First-principles data

CuAu-ordered CuAlSe2 in P-4m2, -1.6% uniaxial strain along [110]
functional: vdW-DF-cx
wavenumber of the lowest-lying optical phonon at the Brillouin zone centre (negative if imaginary): 57.33 cm^-1

CrSn4 in Im-3m
functional: MACE-MPA-0 (machine-learned potential)
longitudinal wave velocity of the polycrystalline aggregate: 3.551 km s⁻¹
transverse elastic wave velocity in the polycrystal: 2.066 km s⁻¹
θD from elastic constants: 233.1 K

In3Cu2 in P-3m1
functional: r²SCAN
wavenumber of the lowest-lying optical phonon at the Brillouin zone centre (negative if imaginary): 66.08 cm^-1

In4NAs3 in P3m1, 4.5 GPa
functional: GGA-PBEsol
wavenumber of the lowest-lying optical phonon at the Brillouin zone centre (negative if imaginary): 23.18 cm^-1